{"formula": "RhSeI", "sg": "P3m1", "xc": "r2SCAN+D4", "net moment [μB/atom]": 0.0}
{"formula": "spinel MgIn2O4", "xc": "GGA-PBE", "net moment [μB/atom]": 0.0}
{"formula": "Si2(CN2)N2", "sg": "P4_2/m", "xc": "r²SCAN", "net moment [μB/atom]": 0.0}
{"formula": "Cu2MgGeSe4", "sg": "I-4", "xc": "r2SCAN+rVV10", "net moment [μB/atom]": 0.0}
{"formula": "Mg2MnPBr3", "sg": "P3m1", "xc": "r²SCAN", "net moment [μB/atom]": 0.0}
{"formula": "InCl", "sg": "Pm-3m", "xc": "HSEsol", "net moment [μB/atom]": 0.0}
{"formula": "Mg2CrF6", "sg": "P2/m", "xc": "r2SCAN+U", "net moment [μB/atom]": 0.0}
{"formula": "Ba2ThSnO6", "sg": "C2/m", "xc": "r²SCAN", "net moment [μB/atom]": 0.0}
{"formula": "Ti2Ta4Ni3", "sg": "I4/mcm", "xc": "r²SCAN", "net moment [μB/atom]": 0.0}
{"formula": "Bi2WO6", "sg": "P2/c", "xc": "HSE", "net moment [μB/atom]": 0.0}
{"formula": "YZrFe4Si4", "sg": "P4/mmm", "xc": "r²SCAN", "net moment [μB/atom]": 1.0}
{"formula": "LaCo2Ni3", "sg": "Cmmm", "xc": "r²SCAN", "net moment [μB/atom]": 0.7}
{"formula": "LiTiPdAl", "sg": "F-43m", "xc": "r2SCAN+rVV10", "net moment [μB/atom]": 0.0}
{"formula": "CaCdGe", "sg": "P63mc", "xc": "GGA-PBE", "net moment [μB/atom]": 0.0}
{"formula": "TlNp2O6", "sg": "P4bm", "xc": "r²SCAN", "remark": "the magnetic order is undecided", "net moment [μB/atom]": 0.0}
{"formula": "PbCu3V2O8Cl2", "sg": "Ibam", "xc": "r²SCAN", "net moment [μB/atom]": 0.0}
{"formula": "CaPm2O4", "sg": "Pbam", "xc": "r²SCAN", "remark": "4f moments left out", "net moment [μB/atom]": 0.0}
{"formula": "w-BN", "sg": "P63mc", "xc": "vdW-DF-cx", "net moment [μB/atom]": 0.0}
{"formula": "ThAgSi", "sg": "P6_3/mmc", "xc": "r²SCAN", "remark": "the magnetic order is undecided", "net moment [μB/atom]": 0.1}
{"formula": "Ti3MoSn2B4", "sg": "P-6m2", "xc": "GGA-PBE", "net moment [μB/atom]": 0.0}
{"formula": "CaSbO2Cl", "sg": "Pbcm", "xc": "r²SCAN", "net moment [μB/atom]": 0.0}
{"formula": "NaAg2PS4", "sg": "I-42m", "xc": "r2SCAN+rVV10", "net moment [μB/atom]": 0.0}
{"formula": "CsPd3Bi5", "sg": "P6/mmm", "xc": "r²SCAN", "net moment [μB/atom]": 0.0}
{"formula": "NaPa(AsO4)2", "sg": "I-4", "xc": "r²SCAN", "net moment [μB/atom]": 0.0}
{"formula": "(PHClF)(PClF2)", "sg": "P1", "xc": "r2SCAN+D4", "net moment [μB/atom]": 0.0}
{"formula": "ThTeCl2", "sg": "Cmc2_1", "xc": "r2SCAN+rVV10", "net moment [μB/atom]": 0.0}
{"formula": "BaAlBO4", "sg": "P31c", "xc": "r²SCAN", "net moment [μB/atom]": 0.0}
{"formula": "BaYAgSe3", "sg": "Cmcm", "xc": "r2SCAN+rVV10", "net moment [μB/atom]": 0.0}
{"formula": "Ba2La2Ag3O8", "sg": "I4/mmm", "xc": "r²SCAN", "net moment [μB/atom]": 0.0}
{"formula": "K2FeF5", "sg": "C2/m", "xc": "r²SCAN", "net moment [μB/atom]": 0.0}
{"formula": "BaMg4CdP4", "sg": "P-3m1", "xc": "r²SCAN", "net moment [μB/atom]": 0.0}
{"formula": "Heusler YCu2In", "sg": "Fm-3m", "xc": "r²SCAN", "net moment [μB/atom]": 0.0}